First-principles data

| crystal | symmetry | theory | elastic tensor component C33 [GPa] | elastic tensor component C44 [GPa] | ν_H | polycrystalline longitudinal elastic wave velocity v_l [km s⁻¹] | S-wave velocity of the polycrystalline material [km s⁻¹] | θ_D from the mean sound velocity [K] |
|---|---|---|---|---|---|---|---|---|
| KYF4 | #123 | DFT-LDA | 118.6 | 29.58 | 0.286 | 5.783 | 3.168 | 435.6 |
| Pd2CuSn2 | #164 | GGA-PBEsol | 202.9 | 41.57 | 0.369 | 4.126 | 1.877 | 239.9 |